First-principles data

Q: What does RPBE + transition-state theory with r2SCAN vibrations give for W5Si3 (I4/mcm) (W-rich by 0.2 at.%) (remark: the same calculation in r2SCAN missed its lab check on diffusion in compounds; leaves out a mechanism that could be faster; a lower path may exist)?
A: The Arrhenius activation energy of the basal-plane mass-transport diffusion coefficient of W (not the tracer coefficient) at 300 °C is 4.72 eV, the log10 D of W (D in cm²/s, net transport, not tracer) at 100 °C, perpendicular to the c axis is -63.4, the log10 D of W (D in cm²/s, net transport, not tracer) at 300 °C, perpendicular to the c axis is -41.1 and the log10 D of W (D in cm²/s, net transport, not tracer) at 400 °C, perpendicular to the c axis is -35.0.